First-principles data

## K3Cu4Se4 (space group P-6m2)
r2SCAN+rVV10 results
lowest plasma energy Ep over electric-field directions: 0.15 eV
total solar absorptance of a smooth, flat surface: 68 %
quasi-static Q_LSPR (−ε1/ε2) at 633 nm: 0.00
R at 633 nm: 7 %